DFT results

| Formula | Functional | Remark | Result |
|---|---|---|---|
| gas-phase reaction SeHEt → SeH + Et | PBE0-D3(BJ) | - | bond-breaking enthalpy at 298 K 256.6 kJ mol⁻¹; ΔS(298 K, 1 bar) for the reaction 156 J/(mol K) |
| gas-phase reaction ZnCl2(NH3) → ZnCl2 + NH3 | ωB97M(2)//PBE0-D3(BJ) | not checked against measurements | bond-breaking enthalpy at 298 K 84.2 kJ mol⁻¹ |
| the gas-phase reaction ZrMeCl3 → ZrMeCl2 + Cl | r2SCAN-D4//PBE0-D3(BJ) | not checked against measurements | bond-breaking enthalpy at 298 K 501.6 kJ mol⁻¹ |
| gas-phase reaction ScFCl2 → ScCl2 + F | ωB97M(2)//PBE0-D3(BJ) | not checked against measurements | bond-breaking enthalpy at 298 K 647.5 kJ mol⁻¹ |